First-principles data

[PBE+D3(BJ)] HgZnPI in Pmm2, no. 25, +2% equibiaxial strain in (001): calculated electronic band gap = 1.2 eV
[DFT-LDA] ordered Hg0.5Zn0.5S in R3m, no. 160, +3% equibiaxial strain in (0001) (remark: without LO-TO splitting): highest-frequency Γ mode without LO–TO splitting = 331 cm⁻¹